| crystal | theory | shortest C–Co bond length between adsorbate and surface [Å] | shortest H–Co bond length between adsorbate and surface [Å] | shortest N–Co bond length between adsorbate and surface [Å] | d_max(C-H) within the adsorbate [Å] | d(C–N) in the adsorbate [Å] | d(N–H) in the adsorbate [Å] |
|---|---|---|---|---|---|---|---|
| CH₂NH adsorbed on the Co(0001) surface | rev-vdW-DF2 | 2.06 | 1.79 | 1.95 | 1.15 | 1.40 | 1.02 |